Rh5Sc6 in Immm, no. 71
functional: r²SCAN
absorption cross section per particle volume (C_abs/V) for a small sphere immersed in water, 400 to 700 nm: 20 μm²/μm³
absorption cross section per particle volume (C_abs/V) for a small sphere immersed in water, 700 to 1350 nm: 5.7 μm²/μm³

NpCoCs2O6 in I4/mmm, no. 139
functional: r²SCAN+U
cell volume per atom: 17.5 Å3/atom

Mg4Pd5Bi4 in R3m
functional: r²SCAN
wavelength at the reflectance minimum: 620 nm
minimum reflectance of the dip: 34 %

AgYbBaS3 in C2/m, no. 12
functional: r²SCAN
minimum Ag–S interatomic distance: 2.57 Å
minimum Yb–S interatomic distance: 2.75 Å
minimum Ba–S interatomic distance: 3.08 Å

Rh2Sc5 in Ibam, no. 72
functional: r²SCAN
Sc 3d contribution to N(EF) in states per eV per Sc atom: 1.08
Rh 4d contribution to N(EF) in states per eV per Rh atom: 0.29

Zn3Pt2Ca in Cmcm, no. 63
functional: r²SCAN
ε″ (interband, 0.5 eV): 89
ε″ (interband, 0.75 eV): 60
ε″ (interband, 1 eV): 31
ε″ (interband, 1.25 eV): 19
ε″ (interband, 1.5 eV): 16
ε″ (interband, 2 eV): 11

Ni4MnY2P3 in P-4m2, no. 115
functional: r²SCAN
elastic stiffness constant C11: 238 GPa
elastic stiffness constant C12: 92.4 GPa
elastic stiffness constant C13: 117 GPa
elastic stiffness constant C33: 200 GPa
elastic stiffness constant C44: 83.6 GPa
elastic stiffness constant C66: 68.5 GPa

ZnAg2La in Cmcm, no. 63
functional: r²SCAN
EFG tensor eigenvalue Vzz for La: -0.28 ×10²¹ V/m²
asymmetry parameter η of the La EFG tensor: 0.92
magnitude of e²qQ/h at the La site: 1.42 MHz
highest nuclear quadrupole resonance frequency of lanthanum: 0.276 MHz
EFG tensor eigenvalue Vzz for Zn: 2.20 ×10²¹ V/m²
asymmetry parameter η of the Zn EFG tensor: 0.25